Simulation summary

According to HSE06, the H interstitial (H_i) in alpha-quartz SiO2 (ground-state structure at each charge state q) (remark: it may have changed its form; not checked against measurements) has a formation enthalpy change of the defect in charge state -1 with +2% equibiaxial strain in the (001) plane, Fermi energy at the valence-band edge of -195 meV.
At the DD-PBE0 on HSE06 geometries level, a substitutional Ta impurity (Ta_Si) in Si (charge -1, spin 1, about Td symmetry, nucleus: Si with 4 Si at 2.36 Å, 6.67 Å from the atom with the most spin, mean of 12 alike) shows a Voronoi atomic spin population ρ of 0.001 electrons.
According to transition-state theory on r2SCAN+rVV10, the reaction HfCp(NMe2)3 → C11H22HfN3* + H* (by C-H scission; HfCp(NMe2)3 = (cyclopentadienyl)tris(dimethylamido)hafnium) at a full inhibitor layer of isopropanol (bound by iPrOH → C3H7O* + ½ H2; 3.8 per nm²), less one molecule per cell, on clean Ru(0001) (10 Pa gas pressure, 1.57 nm² cell) (remark: not checked against measurements; an unconfirmed saddle; assumes that the H is carried off; the inhibitors move aside, over an unknown barrier; with estimated vibrations) has a log10 of net reaction events per site per second at 150 °C, disregarding competing reactions of 4.1, a log10 of net reaction events per site per second at 250 °C, disregarding competing reactions of 2.6 and a log10 of net reaction events per site per second at 350 °C, disregarding competing reactions of 1.1.
According to LAK on r2SCAN geometries, an O atom (bonded to 3 In at 2.03 to 2.14 Å) in amorphous indium gallium zinc oxide with an atomic ratio of In:Ga:Zn = 3:1:2 (sample 6, generated by quenching, no defect introduced) (remark: such values missed their lab check; a learned potential made the glass) has a ¹⁷O NMR quadrupolar coupling parameter C_Q of 4.70 MHz.
According to rev-vdW-DF2 on r2SCAN+rVV10 geometries, the reaction Al-N + NH3 → Al-NH2 + H-N of one molecule with one Al-N bond in amorphous AlN network (mean value for 2 representative bonds) (remark: barely checked against measurements; a learned potential made the glass; probably about 0.2 eV too low, to judge by coupled cluster on molecules; the search is unsure in glasses with a metal; many such bonds gave no path; the molecule may have easier ways to react; at some sites the attacked bond doesn't fully break; at some sites it includes a lasting rearrangement of the glass) has an E(TS) − E(free molecule) − E(empty glass) of 3.67 eV.
According to rev-vdW-DF2, COOH adsorbed on Ir(111) precovered with 1.9 (MeCp) per nm² (1.61 nm² cell) (remark: this method missed its lab check on clean surfaces; the clean surface's cell may differ in width) has a change in adsorbate binding energy from the clean surface (positive = weakened, negative = strengthened) of -0.04 eV.
According to scalar-relativistic r2SCAN, an isolated pair of neutral S and Ti atoms (lowest electronic state found, positive if the Ti end is positive) has an electric dipole moment at an internuclear distance of 0.45 Å of 7.41 D, an electric dipole moment at an internuclear distance of 0.5 Å of 3.89 D, an electric dipole moment at an internuclear distance of 0.6 Å of 2.96 D, an electric dipole moment at an internuclear distance of 0.7 Å of 2.31 D, an electric dipole moment at an internuclear distance of 0.8 Å of 1.53 D and an electric dipole moment at an internuclear distance of 0.9 Å of 1.79 D.
According to LAK on r2SCAN geometries, an O atom (bonded to 2 In and 1 Zn at 1.86 to 2.08 Å) in amorphous InGaZnO4 (cooled at 270 K/ps) (defect-free, quenched sample 2) (remark: such values missed their lab check; a learned potential made the glass) has a ¹⁷O NMR quadrupolar coupling parameter C_Q of 4.21 MHz.